DFT results

Al2SeSBr2 (space group P-1, triclinic) | MACE-MPA-0+D3(BJ) (machine-learned potential) | average volume per atom: 27.5 Å³ per atom